DFT-PBEsol predicts that the band of the Si-O stretch of OH bonded to Si (2 modes per cell) at the reacting site before the step O-H* + HfCl4 → O-HfCl3* + HCl on α-quartz SiO2(0001) with a geminal silanol density of 9.7 nm⁻² (1.4 nm² cell) (remark: not checked against measurements; rough, from few k-points) has an in-plane infrared intensity Ix + Iy per cell of 1100 km/mol.